Calculated properties

LiH2N (space group Fddd) / HSE06 hybrid DFT / computed widest band gap in the vicinity of the Fermi level: 4.466 eV / computed gap between the highest occupied and lowest unoccupied levels: 4.466 eV